DFT (r2SCAN) predicts that Y$_{3}$W(PO$_{4}$)$_{4}$ [P1] (remark: the magnetic order is undecided) has a largest atomic moment of 1.38 μB, a magnetisation of 0.13 T and a lead of parallel spins over the best other order of -1 meV per magnetic atom. r2SCAN+rVV10 gives Ag$_{3}$CdF$_{6}$ [P2$_{1}$/c] a shear modulus of 11 GPa and a Young's modulus of 31 GPa. DFT (r2SCAN) gives a (110)-oriented surface of B2 ScCo an adsorption energy of whole H2O in r2SCAN of -0.96 eV. DFT (r2SCAN) gives a (101)-oriented surface of LaIn$_{5}$ [Immm] (remark: perhaps lowered by a distortion) a surface energy of 0.65 J/m2.